We ran r2SCAN on MgAgZnAl2 in No. 107 and found that its modulus of the aluminum nuclear quadrupole coupling e²Qq/h is 0.775 MHz and its highest-frequency Al NQR line is 0.232 MHz.

We ran r2SCAN on MgZr2Au2 in No. 127 and found that its modulus of the zirconium nuclear quadrupole coupling e²Qq/h is 26.9 MHz and its highest-frequency Zr NQR line is 7.77 MHz.

When NbVGa in Imma is calculated with r2SCAN, the modulus of the vanadium nuclear quadrupole coupling e²Qq/h is 2.24 MHz, the highest-frequency V NQR line is 0.477 MHz, the main component Vzz of the EFG tensor at Ga is 9.22 ×10²¹ V/m², the quadrupole asymmetry parameter for gallium is 0.78, the modulus of the gallium nuclear quadrupole coupling e²Qq/h is 38.1 MHz and the highest-frequency Ga NQR line is 20.9 MHz.

We ran r2SCAN on Hf4ZrCu in No. 123 and found that its modulus of the copper nuclear quadrupole coupling e²Qq/h is 19.6 MHz and its highest-frequency Cu NQR line is 9.81 MHz.

We ran r2SCAN+U on Ca3Ti2Si3O12 in No. 230 and found that its modulus of the oxygen nuclear quadrupole coupling e²Qq/h is 3.45 MHz and its highest-frequency O NQR line is 1.01 MHz.

We ran r2SCAN on NbMnPd4 in No. 12 and found that its modulus of the manganese nuclear quadrupole coupling e²Qq/h is 18.1 MHz and its highest-frequency Mn NQR line is 4.96 MHz.

We ran r2SCAN on LaVSe3 in No. 62 and found that its modulus of the vanadium nuclear quadrupole coupling e²Qq/h is 1.95 MHz and its highest-frequency V NQR line is 0.387 MHz.

We ran r2SCAN on Hf2Zr2C3 in No. 12 and found that its modulus of the zirconium nuclear quadrupole coupling e²Qq/h is 33.0 MHz and its highest-frequency Zr NQR line is 9.90 MHz.

When K2Cr2UTe6 in No. 12 is calculated with r2SCAN+rVV10, the modulus of the chromium nuclear quadrupole coupling e²Qq/h is 2.31 MHz and the highest-frequency Cr NQR line is 1.16 MHz.

When ZnZr(SO4)3 in No. 161 is calculated with r2SCAN, the modulus of the zirconium nuclear quadrupole coupling e²Qq/h is 6.31 MHz, the highest-frequency Zr NQR line is 1.89 MHz, the main component Vzz of the EFG tensor at S is -3.75 ×10²¹ V/m², the quadrupole asymmetry parameter for sulfur is 0.35, the modulus of the sulfur nuclear quadrupole coupling e²Qq/h is 6.29 MHz and the highest-frequency S NQR line is 3.21 MHz.

We ran r2SCAN+rVV10 on Rb2NaNbS4 in No. 2 and found that its modulus of the niobium nuclear quadrupole coupling e²Qq/h is 18.9 MHz and its highest-frequency Nb NQR line is 3.03 MHz.

When RbCr4O8 in No. 87 is calculated with r2SCAN+U, the modulus of the chromium nuclear quadrupole coupling e²Qq/h is 15.0 MHz and the highest-frequency Cr NQR line is 8.61 MHz.

We ran r2SCAN+rVV10 on RbCrSnTe3 in No. 11 and found that its modulus of the chromium nuclear quadrupole coupling e²Qq/h is 2.05 MHz, its highest-frequency Cr NQR line is 1.09 MHz, its main component Vzz of the EFG tensor at Sn is -9.02 ×10²¹ V/m² and its quadrupole asymmetry parameter for tin is 0.08.

When NiZnGa2 in Cmcm is calculated with r2SCAN, the modulus of the zinc nuclear quadrupole coupling e²Qq/h is 18.5 MHz, the highest-frequency Zn NQR line is 5.42 MHz, the main component Vzz of the EFG tensor at Ga is -4.36 ×10²¹ V/m², the quadrupole asymmetry parameter for gallium is 0.36, the modulus of the gallium nuclear quadrupole coupling e²Qq/h is 18.0 MHz and the highest-frequency Ga NQR line is 9.22 MHz.

We ran r2SCAN on La6NiRu2 in No. 12 and found that its modulus of the ruthenium nuclear quadrupole coupling e²Qq/h is 49.4 MHz and its highest-frequency Ru NQR line is 14.2 MHz.

We ran r2SCAN on Sr10(AsO4)6S in No. 147 and found that its modulus of the sulfur nuclear quadrupole coupling e²Qq/h is 6.92 MHz and its highest-frequency S NQR line is 3.46 MHz.